Computed values

Q: What does PBEsol give for monoclinic Sn$_{4}$GeSiC$_{2}$ (space group Pm) (+3% uniaxial strain along [100])?
A: The density of states within about 0.2 eV of the Fermi level is 0.256 states/eV per atom, the energy relative to the unstrained cell is 7.149 meV/atom and the uniaxial stress, positive in tension is 3.435 GPa.

Task: estimate the optB88-vdW result for Pd2CuSn4 (space group R-3m) (+3% biaxial strain in the (11-20) plane).
Answer: density of states within about 0.2 eV of the Fermi level 0.393 states/eV per atom